Task: estimate the r2SCAN+rVV10 result for Ag2GeCl6 [P-31m].
Answer: shear modulus 9 GPa and Young's modulus 25 GPa

Q: What does r2SCAN give for TlBa2Cd2V3O12 [I4_1/acd]?
A: The shear modulus is 34 GPa and the Young's modulus is 91 GPa.

Q: What does PBEsol give for Sc2AsTe [P6_3/mmc]?
A: The shear modulus is 53 GPa and the Young's modulus is 131 GPa.

Q: What does r2SCAN give for Ti2TaWC4 [R-3m]?
A: The shear modulus is 220 GPa and the Young's modulus is 533 GPa.